Ta4NiH5 (Imm2); DFT-r2SCAN; ω<sub>max</sub>(Γ) without LO-TO splitting 1554 cm^-1; lowest optical phonon frequency 38 cm^-1; frequency ω for in-phase motion of hydrogen and its periodic copies 1289 cm^-1
SnBr<sub>2</sub> (Pnma, #62); r²SCAN+rVV10; ω<sub>max</sub>(Γ) without LO-TO splitting 179 cm^-1; Raman shift of the most intense peak 145 cm^-1; scattering efficiency S of the strongest band at Raman shifts above 50 cm⁻¹ 2351.0 10⁻⁹ per cm and steradian; differential Raman cross-section per unit volume summed over all non-LO lines above 50 cm⁻¹ 5903.3 10⁻⁹ per cm and steradian; integrated intensity of the dominant Raman line normalised to the sum over all lines above 50 cm⁻¹ (LO lines excluded) 40 %